Calculated properties

HSE06@PBE predicts that trigonal ordered In$_{0.75}$Ga$_{0.25}$Se (#156) (under uniaxial strain of -2.4% in the [1$\bar{1}$00] direction) has a theoretical band gap of 1.11 eV.